Calculated properties

Calculations on cleavage through a sheet of Al on Cu sites in the (111) plane of Cu in Fm-3m (2.01 Al per nm² or 1 per 9 primitive cells of the plane, neutral cell, cut between atomic planes 2.06 Å apart) with PBEsol on rescaled r2SCAN geometries (remark: the same calculation in r2SCAN missed its lab check) yield a change in relaxed work of separation per Al atom (bulk-to-surface segregation energy, negative if embrittling) of -0.20 eV and a relative change in relaxed W_sep vs. the pure crystal of -2.0 %.